Calculated properties

crystal; functional; remark; single-path hopping rate in the second most favourable direction at 25 °C [s⁻¹]; single-path hopping rate in the second most favourable direction at 100 °C [s⁻¹]; single-path hopping rate in the second most favourable direction at 250 °C [s⁻¹]; single-path hopping rate in the second most favourable direction at 400 °C [s⁻¹]
Al adatom on bare InAs(110); transition-state theory on PBEsol with r²SCAN+rVV10's prefactor; "the same calculation in r2SCAN+rVV10 missed its lab check on barriers; the adatom is metastable, as it's lower once it enters or rearranges the surface"; 0.0066; 6.6; 18000; 1.4e+06
a single Co adatom on Cu(110) under 1.5% of biaxial tension; transition-state theory on RPBE with r²SCAN+rVV10's prefactor; "not checked against measurements; the adatom is metastable, as it's lower once it enters or rearranges the surface"; 9.4e-10; 2e-05; 1.8; 980